Simulation summary

According to r²SCAN, Sr3Ga2N4 (space group Pnna) has an ε∞ of 5.54, a lowest zone-centre optical mode frequency of 35 cm^-1, a wavenumber of the highest vibrational mode at the Brillouin zone center with TO–LO splitting of 647 cm^-1 and a mean wavenumber of the polar vibrational modes of 68 cm^-1.

At the PBEsol level, BeIrRhSi (space group #216) shows a ρ(300 K) of 10.8 μΩ-cm.

At the HSE06 level, TiZrS6 (space group #6) shows a calculated Eg of 1.48 eV.

At the HSE06 level, GaBiSe3 (space group #8) shows a calculated Eg of 2.04 eV.

At the r²SCAN level, L12 Pt3Hf shows a mass per unit volume of 19.72 g/cc, a cohesion energy of 7.00 eV per atom and a DOS at the Fermi level of 0.048 per eV per atom.

According to r²SCAN+rVV10, ThBiTe (space group #129) has an average volume per atom of 31.1 Å³/atom.

According to phonons alone in r²SCAN, at 300 K, ThYP2 (space group #166) has an electron mean free path λ at 300 K (r2SCAN) of 11.8 nm.

At the HSE06 level, PbSrCl4 (space group #31) shows a calculated Eg of 4.91 eV.

At the r²SCAN level, thorium nitride fluoride (space group #129) shows a mass per unit volume of 9.14 g/cc, a formation energy with respect to competing phases of -116 meV atom⁻¹ and a cohesion energy of 7.00 eV per atom.

At the r²SCAN+rVV10 level, Cu3TeI (space group #4) shows an average volume per atom of 23.6 Å³/atom.

According to r²SCAN, Os2Ta2Hf (space group #139) has a ΔHf of -0.50 eV per atom.

At the r²SCAN+rVV10 level, TlPb2BiTe4 (space group Cmmm) shows an εs of 151.6.